{"formula": "amorphous InGaZnO4", "case": "O atom (bonded to 2 In, 1 Ga and 1 Zn at 2.04 to 2.25 Å), defect-free, quenched sample 7", "xc": "LAK on r²SCAN geometries", "remark": "such values missed their lab check; a learned potential made the glass", "nuclear quadrupole coupling constant C_Q of ¹⁷O [MHz]": -2.37}